Computed values

rhombohedral BiInMn₂O₆ (R3, no. 146) by r²SCAN -> magnetic moment 0.80 μB per atom
Ga2AlP3 (P3m1) by LDA+SOC -> hole mass (harmonic mean over directions) 0.249 m_e
orthorhombic FeLi₃O₃ (Pnma, no. 62) by PBE+U -> largest spin moment on one atom 4.130 μB
monoclinic GaInN₃Y (C2/m, no. 12), at 3 GPa by LAK -> hole mass (harmonic mean over directions) 0.691 m_e